FeB-type MnB (Pnma), (211) face | DFT (r2SCAN) | WF 4.54 eV
Fe3Ni (Pm-3n), (211) face | DFT (r2SCAN) | WF 4.19 eV
Pd4ZnAl3 (I4/mmm), (114) surface | DFT (r2SCAN) | WF 4.83 eV
Rh2Si (Fm-3m), (111) face | DFT (r2SCAN) | WF 4.91 eV
Y4ZrRh2N (C2/c), (31-1) face | DFT-PBEsol | WF 3.02 eV
LaWB4 (P6/mmm), (11-22) face | DFT (r2SCAN) | WF 2.49 eV
Sb2Te (P-3m1), (12-31) face | r²SCAN+rVV10 | WF 4.51 eV
MgNbB4 (Pmmm), (011) surface | DFT (r2SCAN) | WF 3.79 eV
PrNi5P2 (Immm), (121) surface, no spin | DFT (r2SCAN) | WF 4.06 eV
CaAl3 (R-3m), (11-26) face | DFT (r2SCAN) | WF 3.58 eV
ZrCoIn (P-62m), (10-10) face | DFT (r2SCAN) | WF 4.10 eV
Cd3In4Al (I4/mmm), (100) face | r²SCAN+rVV10 | WF 4.06 eV
Ti2WRe (Fm-3m), (111) surface | DFT-PBEsol | WF 4.09 eV
Ta3Tc (P4/mmm), (101) face | DFT (r2SCAN) | WF 4.10 eV
OsBeSi (Fdd2), (100) face | DFT (r2SCAN) | WF 4.79 eV
Sc3B4O (P63/mmc), (0001) surface | DFT (r2SCAN) | WF 4.14 eV